First-principles data

A knocked-on silicon atom in cubic Si [Fd-3m, cubic] (primary knock-on atom with 4 bonds to Si, given 15.7 eV of kinetic energy along [0.03 -1 0.37], 43° from head-on with a bonded neighbor, aimed 1.2 Å wide of the Si atom 4.3 Å ahead, one 144-atom simulation at 0 K) was studied in RPBE on r²SCAN geometries (remark: not checked against measurements), where its excess potential energy ΔE_pot over the pristine lattice at the trajectory's highest-energy snapshot equals 12.21 eV.

A knocked-on silicon atom in Si3N4 (β-Si3N4 type, PKA coordinated by 4 N, 182-atom supercell, 0 K, recoil direction about 3° from [11-20] and 25° from the direction to a bonded neighbor, impact parameter 0.7 Å with the N atom 1.6 Å ahead, PKA energy 39.1 eV, single trajectory) was studied in r²SCAN molecular dynamics, where its E_pot(t = 36.65 fs) − E_pot(perfect crystal) equals 28.54 eV, its E_pot(t = 56.15 fs) − E_pot(perfect crystal) equals 32.30 eV, its E_pot(t = 82.54 fs) − E_pot(perfect crystal) equals 26.57 eV, its E_pot(t = 123.12 fs) − E_pot(perfect crystal) equals 21.12 eV, its E_pot(t = 186 fs) − E_pot(perfect crystal) equals 19.67 eV and its E_pot(t = 276.76 fs) − E_pot(perfect crystal) equals 18.82 eV.

Within PBEsol on r²SCAN geometries, a recoiling N atom in AlN [P63mc] (wurtzite structure, bonded to 4 Al, 192-atom cell at 0 K, kicked about 3° off [0001], 69° from pointing at a bonded neighbour, on a line that passes 0.2 Å from the Al atom 3.1 Å ahead, one trajectory after a recoil of 74 eV) (remark: not checked against measurements) is found to have an excess potential energy ΔE_pot over the pristine lattice at the trajectory's highest-energy snapshot of 50.48 eV.